crystal & space group & method & net spin moment [μB per atom] \\
\hline
AlSi6P & R3m & DFT-r2SCAN & 0.00 \\
TlTe4 & I4/mmm, tetragonal & r2SCAN+rVV10 & 0.00 \\
AcCsSe2 & R-3m, rhombohedral & r2SCAN+rVV10 & 0.00 \\
ThPI & Pmmn, orthorhombic & r2SCAN+D4 & 0.00 \\
In2HfSiTe & P4/nmm, tetragonal & r2SCAN+rVV10 & 0.00 \\
ScZrCuZn & P4mm & DFT-r2SCAN & 0.28 \\
NaAlTe2 & I4/mcm & r2SCAN+rVV10 & 0.00 \\
Rb2Mo2O7 & P21/c & r2SCAN+rVV10 & 0.00 \\